Within DFT-PBEsol, a film, in (101) orientation, of TaCu$_{5}$ (t$_{film}$ ≈ 10 Å, surface ∥ parent {301}_tet) is found to have an electron work function of 4.59 eV.

Al substituting for Zn (next to 12 Zn) in TaZn7 (Fm-3m) (1 in 28) was studied in hybrid DFT (HSE06) (remark: doubtful), where its near-Fermi-level density of states (DOS, window half-width ≈ 0.4 eV) equals 0.252 states/eV per atom.

orthorhombic Y$_{3}$ZnN (Cmcm, no. 63) was studied in DFT-PBEsol, where its theoretical VBM–CBM gap equals 0.00 eV.

A film, in (10$\bar{1}$0) orientation, of AuGa (≈10 Å thick, Ga → In substitution at the outermost Ga sites) was studied in vdW-DF-cx, where its electron work function equals 3.98 eV.

Substitutional Li on the Au site in orthorhombic AuCu$_{3}$ (Pmmm, no. 47) (site fraction 1/8) was studied in DFT (r2SCAN), where its energy of substitution equals -0.31 eV.

Within hybrid DFT (HSE06), substitutional Si on the P site in orthorhombic Ga$_{3}$N$_{2}$P (Imm2, no. 44) (site fraction 1/5) (remark: doubtful: it includes the strain energy of another functional's geometry) is found to have an energy of substitution of 2.49 eV.

Within DFT-PBEsol, orthorhombic Hf$_{2}$Nb$_{2}$CN$_{2}$(100) (Imm2, no. 44) (film thickness 6.6 Å) is found to have a surface formation energy of 1.86 J/m^2.

Substitutional Co on the Ir site in tetragonal Sc$_{2}$IrAg (P4/mmm, no. 123) (site fraction 1/8) was studied in hybrid DFT (HSE06), where its near-Fermi-level density of states (DOS, window half-width ≈ 0.4 eV) equals 0.461 states/eV per atom.

orthorhombic CuSn$_{2}$ (Pnma, no. 62) was studied in HISS+SOC, where its near-Fermi-level density of states (DOS, window half-width ≈ 0.4 eV) equals 0.327 states/eV per atom.

orthorhombic VWGeSi$_{3}$(010) (Amm2, no. 38) (film thickness 6.8 Å) was studied in DFT (r2SCAN), where its spin polarisation of the electronic states near the Fermi level equals -29.80 % and its maximum spin magnetic moment on a single atom equals 1.472 Bohr magnetons.

Within DFT (r2SCAN), Ti6Ge2Pt (P-62m) is found to have a formation energy per atom of -0.67 eV per atom.

The (101) surface of Sc4IrBi2 (I4/mcm) (12.3 Å film) was studied in DFT-PBEsol, where its surface formation energy equals 1.26 J/m^2.

Substitutional Al on the Zn site in rhombohedral Cu$_{4}$Zn$_{3}$ (R$\bar{3}$, no. 148) (with 8.33% aluminum) was studied in r2SCAN+rVV10, where its near-Fermi-level density of states (DOS, window half-width ≈ 0.4 eV) equals 0.254 states/eV per atom.

Within DFT (r2SCAN), hexagonal ScAuIn(10$\bar{1}$0) (P6$_{3}$/mmc, no. 194) (film thickness 8.3 Å) is found to have a surface formation energy of 1.30 J/m^2.

Within MS0, tetragonal Ba$_{2}$Au$_{5}$Sb$_{2}$As (P$\bar{4}$m2, no. 115) (remark: doubtful: it includes the strain energy of another functional's geometry) is found to have a formation energy per atom of -0.57 eV per atom.

Within DFT (r2SCAN), P substituting for As (next to 3 Ga and 1 In) in InGaAs2 (Pmm2) (1 in 12) is found to have an energy of substitution of 0.01 eV.

Within hybrid DFT (HSE06), substitutional Pt on the Rh site in orthorhombic La$_{5}$Rh$_{2}$In (Fmmm, no. 69) (site fraction 1/8) is found to have a near-Fermi-level density of states (DOS, window half-width ≈ 0.4 eV) of 0.859 states/eV per atom.

Within r2SCAN+rVV10, substitutional Mg on the Si site in orthorhombic CuSiO$_{3}$ (Pmma, no. 51) (with 25% magnesium) (remark: not the ground state) is found to have a lattice parameter a of 8.133 Å, a unit-cell edge length b of 2.872 Å, a length of lattice vector c of 4.659 Å, an average bond length at the dopant site (4 nearest neighbors) of 1.882 Å and a ΔV$_{atom}$/V$_{atom}$ of -2.864 %.

A film, in (110) orientation, of Hf$_{2}$Au$_{3}$ (approximately 7 Å thick) was studied in hybrid DFT (HSE06), where its near-Fermi-level density of states (DOS, window half-width ≈ 0.2 eV) equals 0.553 states/eV per atom.

orthorhombic Ca$_{2}$Ir$_{5}$B$_{4}$ (Fmmm, no. 69) was studied in optB88-vdW, where its near-Fermi-level density of states (DOS, window half-width ≈ 0.4 eV) equals 0.339 states/eV per atom.

hexagonal MoPt$_{3}$ (P6$_{3}$/mmc, no. 194) was studied in vdW-DF-C09, where its formation energy per atom equals -0.26 eV per atom.

A neutral Li-on-Fe antisite defect in elpasolite-type K$_{2}$LiFeF$_{6}$ (Fm$\bar{3}$m, no. 225) (40-atom supercell) was studied in LDA+U, where its cell spin magnetic moment equals 13 Bohr magnetons and its maximum spin magnetic moment on a single atom equals 3.876 Bohr magnetons.

trigonal AgSnSb (P3m1, no. 156) was studied in DFT (r2SCAN), where its near-Fermi-level density of states (DOS, window half-width ≈ 0.4 eV) equals 0.411 states/eV per atom.

A two-dimensional (2D) nanosheet of rhombohedral VSe$_{2}$H (R3m, no. 160) (1 ML) was studied in vdW-DF3-opt1, where its electron affinity χ equals 4.54 eV.